DFT results

amorphous SiO2 with 4.1 OH per nm², reaction O-[C5H13O2Si]* + MoCl5 → O-MoCl4* + [C5H13O2Si]Cl at a full inhibitor layer of trimethoxy(propyl)silane (bound by Si(nPr)(OMe)3 + H* → SiC5H13O2* + CH4O; 2.8 per nm²), 1.45 nm² cell, gas at 10 Pa
functional: transition-state theory on rev-vdW-DF2//r2SCAN+rVV10
remark: not checked against measurements; an unconfirmed saddle; one patch of a glass that a learned potential made; the slab has a lower form; with estimated vibrations
Arrhenius activation energy of the reaction from the adsorbed state at 400 °C: 2.35 eV
log10 of the forward rate constant from the adsorbed state (s⁻¹) at 400 °C: -5.4
log10 of the probability of reaction per gas-surface collision at 400 °C: -19.5

amorphous Al2O3 with 7.2 OH per nm², reaction [C4H12NSi]* + Mo(MeCp)(CO)2(NO) → [C4H12NSi]Mo(MeCp)(CO)(NO)* + CO (Mo(MeCp)(CO)2(NO) = dicarbonyl(methylcyclopentadienyl)(nitrosyl)molybdenum) at a full inhibitor layer of bis(dimethylamino)dimethylsilane (bound by SiMe2(NMe2)2 + H* → SiC4H12N* + C2H7N; 1.8 per nm²), 1.11 nm² cell, gas at 10 Pa
functional: transition-state theory on HSE06-D3(BJ)//r2SCAN+rVV10
remark: not checked against measurements; an unconfirmed saddle; one patch of a glass that a learned potential made; the slab has a lower form; with estimated vibrations
Arrhenius activation energy of the reaction from the adsorbed state at 250 °C: 2.07 eV
log10 of the forward rate constant from the adsorbed state (s⁻¹) at 250 °C: -8.6
log10 k_r (reverse reaction, k_r in s⁻¹) at 250 °C: 4.3
log10 of the probability of reaction per gas-surface collision at 250 °C: -21.1

amorphous Si3N4 film surface with NH2 and NH site densities of 4.3 and 4.3 nm⁻², respectively, reaction [C2H3O2]* + Hf(MeCp)2Me2 → Me* + [C2H3O2]Hf(MeCp)2Me (Hf(MeCp)2Me2 = dimethylbis(methylcyclopentadienyl)hafnium) at a full inhibitor layer of acetic acid (bound by AcOH + NH2* → C2H3O2* + NH3; 4.3 per nm²), cell footprint 1.16 nm², gas pressure set to 10 Pa
functional: transition-state theory on HSE06-D3(BJ)//r2SCAN+rVV10
remark: not checked against measurements; an unconfirmed saddle; its edge-sharing tetrahedra may be unusually reactive; one patch of a glass that a learned potential made; the slab has a lower form; with estimated vibrations
Arrhenius activation energy of the reaction from the adsorbed state at 250 °C: 2.59 eV
log10 of the forward rate constant from the adsorbed state (s⁻¹) at 250 °C: -13.6
log10 k_r (reverse reaction, k_r in s⁻¹) at 250 °C: -18.3
log10 of the probability of reaction per gas-surface collision at 250 °C: -23.6

clean (0001) surface of ruthenium, reaction Ru(EtCp)2 → C14H17Ru* + H* (by C-H scission; Ru(EtCp)2 = bis(ethylcyclopentadienyl)ruthenium) at a full inhibitor layer of benzotriazole (bound by benzotriazole → C6H5N3*; 1.9 per nm²), cell footprint 1.57 nm², gas pressure set to 10 Pa
functional: transition-state theory on rev-vdW-DF2//r2SCAN+rVV10
remark: not checked against measurements; with estimated vibrations
Arrhenius activation energy of the reaction from the adsorbed state at 250 °C: 0.26 eV
log10 of the forward rate constant from the adsorbed state (s⁻¹) at 250 °C: 10.4
log10 k_r (reverse reaction, k_r in s⁻¹) at 250 °C: 9.2
log10 of the probability of reaction per gas-surface collision at 250 °C: -0.2

hydroxylated ZrO2(-111) in the monoclinic phase, with 4.5 bridging OH/nm², reaction C2H3O2* + H2 → AcOH + H* at a full inhibitor layer of acetic acid (bound by AcOH + OH* → C2H3O2* + H2O; 4.5 per nm²), cell footprint 1.33 nm², gas pressure set to 10 Pa
functional: transition-state theory on r2SCAN+rVV10
remark: this method missed its lab check on layers' densities and losses; an unconfirmed saddle; with estimated vibrations
Arrhenius activation energy of the reaction from the adsorbed state at 250 °C: 1.12 eV
log10 of the prefactor of the reaction from the adsorbed state in s⁻¹ at 250 °C: 12.9
log10 of the forward rate constant from the adsorbed state (s⁻¹) at 250 °C: 2.1
log10 of the probability of reaction per gas-surface collision at 250 °C: -20.2

clean (110) surface of tungsten, reaction HfCl4 → HfCl3* + Cl* at a full inhibitor layer of 1-hexyne (bound by BuCCH → C6H9* + ½ H2; 5.4 per nm²), cell footprint 1.48 nm², gas pressure set to 10 Pa
functional: transition-state theory on optB88-vdW//r2SCAN+rVV10
remark: not checked against measurements; from a constrained structure, not a true saddle; the inhibitors move aside, over an unknown barrier; the top may be a constrained point on the way into the layer; with estimated vibrations
Arrhenius activation energy of the reaction from the adsorbed state at 250 °C: 2.21 eV
log10 of the forward rate constant from the adsorbed state (s⁻¹) at 250 °C: -9.2
log10 of the forward turnover frequency in s⁻¹ at 250 °C, neglecting the reverse reaction: -17.3

clean (111) surface of copper, reaction AlMe3 → AlMe2* + Me* (AlMe3 = trimethylaluminium) at a full inhibitor layer of acetic acid (bound by AcOH → C2H3O2* + ½ H2; 6.7 per nm²), less one molecule per cell,, cell footprint 1.48 nm², gas pressure set to 10 Pa
functional: transition-state theory on rev-vdW-DF2//r2SCAN+rVV10
remark: not checked against measurements; from a constrained structure, not a true saddle; the inhibitors move aside, over an unknown barrier; the true top may be higher; with estimated vibrations
Arrhenius activation energy of the reaction from the adsorbed state at 250 °C: 0.81 eV
log10 of the forward rate constant from the adsorbed state (s⁻¹) at 250 °C: 5.3
log10 k_r (reverse reaction, k_r in s⁻¹) at 250 °C: -4.3
log10 of the probability of reaction per gas-surface collision at 250 °C: -4.4

amorphous HfO2 with 6.7 OH/nm², reaction O-H* + Hf(OtBu)4 → O-Hf(OtBu)3* + tBuOH (Hf(OtBu)4 = tetrakis(tert-butoxo)hafnium) at a full inhibitor layer of butanethiol (bound by BuSH + OH* → C4H9S* + H2O; 3.3 per nm²), cell footprint 1.19 nm², gas pressure set to 10 Pa
functional: transition-state theory on rev-vdW-DF2//r2SCAN+rVV10
remark: not checked against measurements; a surface atom is drawn up, over an unknown barrier; an unconfirmed saddle; crowded by its periodic images; one patch of a glass that a learned potential made; with estimated vibrations
Arrhenius activation energy of the reaction from the adsorbed state at 250 °C: 1.71 eV
log10 of the forward rate constant from the adsorbed state (s⁻¹) at 250 °C: -6.8

amorphous TiO2 with 4.1 OH/nm², reaction O-H* + Ru(EtCp)2 → O-Ru(EtCp)* + EtCpH (Ru(EtCp)2 = bis(ethylcyclopentadienyl)ruthenium) at a full inhibitor layer of pyridine (bound by pyridine + H* → C5H6N*; 1.4 per nm²), cell footprint 1.46 nm², gas pressure set to 10 Pa
functional: transition-state theory on rev-vdW-DF2//r2SCAN+rVV10
remark: not checked against measurements; one patch of a glass that a learned potential made; the reference layer relaxed to a lower form; with estimated vibrations
Arrhenius activation energy of the reaction from the adsorbed state at 250 °C: 2.27 eV
log10 of the forward rate constant from the adsorbed state (s⁻¹) at 250 °C: -9.1
log10 k_r (reverse reaction, k_r in s⁻¹) at 250 °C: 6.2
E_a for desorption of the gaseous product (Arrhenius, 250 °C): 0.75 eV
log10 k_des (k_des in s⁻¹) for the gaseous product at 250 °C: 11.0
log10 of the probability of reaction per gas-surface collision at 250 °C: -20.5